Ni5CuGe2 (Pbam), Si substituting for Ge, 1 in 8 by PBEsol -> density of states within about 0.4 eV of the Fermi level 0.499 states/eV per atom
Fe2PdNi9 (P4/mmm), Au incorporated on the Ni sublattice (site 3 of 4), substitution level 1/36 by PBEsol -> density of states within about 0.4 eV of the Fermi level 1.036 states/eV per atom, spin polarisation near the Fermi level -54.39 %, net spin moment of the cell 45.71 μB, largest spin moment on one atom 2.862 μB
Ca2PtAu (Amm2) by r2SCAN -> density of states within about 0.4 eV of the Fermi level 0.362 states/eV per atom
LaTa2Ir2 (I4/mmm), neutral antisite Ir on the Ta sublattice, 25 atoms per supercell by TM -> density of states within about 0.4 eV of the Fermi level 0.704 states/eV per atom
YCu2O4 (C2/c), Cd incorporated on the Cu sublattice, substitution level 1/8 by r2SCAN+rVV10 -> density of states within about 0.4 eV of the Fermi level 0.125 states/eV per atom, spin polarisation near the Fermi level 53.48 %, net spin moment of the cell 2.999 μB, largest spin moment on one atom 0.576 μB
Cr2B (I4/mcm), C substituting for B, 1 in 8 by HSE06 -> density of states within about 0.4 eV of the Fermi level 0.463 states/eV per atom
Hf3Pt2PdZnIn2 (Cm), neutral antisite Pd on the Hf sublattice (6-fold site), 27 atoms per supercell by vdW-DF2 (remark: doubtful: a label or description may not fit the structure that was computed) -> density of states within about 0.4 eV of the Fermi level 0.519 states/eV per atom
TiIr (Cmcm), (010) surface, 12.2 Å film by LDA -> density of states within about 0.4 eV of the Fermi level 1.024 states/eV per atom
Be4B (P4/nmm), neutral Be vacancy (11-fold site), 40 atoms per supercell by LDA -> density of states within about 0.4 eV of the Fermi level 0.111 states/eV per atom
ordered ZrPdAgIn0.5Al0.5 (P-4m2), Sn incorporated on the In sublattice, substitution level 1/4 by r2SCAN -> density of states within about 0.4 eV of the Fermi level 0.358 states/eV per atom
La2CuSi2 (C2/m), Sb substituting for Si (3-fold site), 1 in 12 by r2SCAN+SOC -> density of states within about 0.4 eV of the Fermi level 0.575 states/eV per atom
ordered W0.2Mo0.8Ge2 (Fmmm) by optPBE-vdW -> density of states within about 0.4 eV of the Fermi level 0.259 states/eV per atom
Pd13Te3 (Fd-3m), Cd incorporated on the Pd sublattice (next to 10 Pd and 4 Te), substitution level 1/26 by HISS -> density of states within about 0.4 eV of the Fermi level 0.387 states/eV per atom
Sr2Au4Al3Ge (P-4m2), Si incorporated on the Ge sublattice, substitution level 1/4 by r2SCAN -> density of states within about 0.4 eV of the Fermi level 0.387 states/eV per atom
Zr2Sc16As6P9S3 (P1), distant pair by r2SCAN -> density of states within about 0.4 eV of the Fermi level 0.266 states/eV per atom
Pd5InSe (P4/mmm), S incorporated on the Se sublattice, substitution level 1/4 by HSEsol -> density of states within about 0.4 eV of the Fermi level 0.319 states/eV per atom
SrAu2Al2 (P4/nmm), neutral Sr vacancy, 40 atoms per supercell by r2SCAN+SOC -> density of states within about 0.4 eV of the Fermi level 0.460 states/eV per atom
MoTaS2Se2 (P-6m2), neutral S vacancy, 24 atoms per supercell by rev-vdW-DF2 -> density of states within about 0.4 eV of the Fermi level 0.246 states/eV per atom
ZrMo2VS8 (Pmm2), As substituting for S (next to 2 Mo and 1 V), 1 in 16 by r2SCAN+D3(BJ) -> density of states within about 0.4 eV of the Fermi level 0.549 states/eV per atom
Sr2Au4ZnGe3 (P-4m2), neutral Ge vacancy (5-fold site), 30-atom cell by r2SCAN+D3(BJ)-ATM -> density of states within about 0.4 eV of the Fermi level 0.384 states/eV per atom
WCrO4 (Cmmm) by HSE06 (remark: not the ground state) -> density of states within about 0.4 eV of the Fermi level 0.084 states/eV per atom, spin polarisation near the Fermi level 17.19 %, largest spin moment on one atom 2.598 μB
Mg3La4Co2 (P2/m), neutral Mg vacancy (10-fold site), 36 atoms per supercell by r2SCAN+SOC -> density of states within about 0.4 eV of the Fermi level 0.884 states/eV per atom
BaLaTi2O6 (P4/mmm), Hf incorporated on the Ba sublattice, substitution level 1/4 by HSEsol -> density of states within about 0.4 eV of the Fermi level 0.296 states/eV per atom
Sc5Ge3 (P63/mcm), Hf substituting for Sc (8-fold site), 1 in 20 by HSE06 -> density of states within about 0.4 eV of the Fermi level 0.438 states/eV per atom
HfSnTe4 (P3m1) by LDA -> density of states within about 0.4 eV of the Fermi level 0.393 states/eV per atom
ScPdNi4 (F-43m), neutral Pd-on-Ni antisite, 24-atom cell by TM -> density of states within about 0.4 eV of the Fermi level 1.186 states/eV per atom
VCo3 (Pm-3m), Ge substituting for Co, 1 in 24 by HSEsol -> density of states within about 0.4 eV of the Fermi level 0.361 states/eV per atom
Rh6B2Sn3Bi2 (P-62m), neutral B vacancy (site 2 of 2), 26-atom cell by HSE06 -> density of states within about 0.4 eV of the Fermi level 0.313 states/eV per atom
Ta12MoW5 (P-1), far pair by HSE06 -> density of states within about 0.4 eV of the Fermi level 0.797 states/eV per atom
La2Pd4Zn3In (P-4m2), neutral La-on-Pd antisite (site 1 of 3), 30-atom cell by r2SCAN+SOC -> density of states within about 0.4 eV of the Fermi level 0.615 states/eV per atom
Pt8Cu (I4/mmm), neutral Pt vacancy (next to 2 Cu and 10 Pt), 27 atoms per supercell by r2SCAN -> density of states within about 0.4 eV of the Fermi level 1.198 states/eV per atom
Sr3HfV2O9 (P-3m1), Fe incorporated on the vanadium sublattice, substitution level 1/4 by BLYP -> density of states within about 0.4 eV of the Fermi level 0.200 states/eV per atom, spin polarisation near the Fermi level 5.18 %, net spin moment of the cell 6.199 μB, largest spin moment on one atom 3.861 μB